Calculations on the band of the bend of OH bonded to Si (mixed with the bend of CH bonded to two C and Hf; one mode per cell) at the reacting site after the step O-Hf(C5H5)2Cl* + H2O → O-Hf(C5H5)2(OH)* + HCl (earlier: HfCp2Cl2 binds at O-H and loses Cl as HCl) on α-cristobalite SiO2(101) surface with 4.9 single silanol groups per nm² (computational cell 1.6 nm² in area) with PBEsol (remark: not checked against measurements; another conformer than in r2SCAN+rVV10; the product may have lower forms) yield an infrared intensity (per cell, field normal to the surface) of 62 km/mol.
Calculations on the band of the antisymmetric deformation of CH3 bonded to N (8 modes per cell) at the reacting site after the step Si-H* + HfCp(NMe2)3 → Si-Hf(C5H5)(NMe2)2* + HNMe2 on Si(100)-(2×1) with the dangling bond of each dimer atom saturated by H (computational cell 1.2 nm² in area) with PBEsol (remark: not checked against measurements; the product may have lower forms) yield an infrared intensity (per cell, field normal to the surface) of 10 km/mol.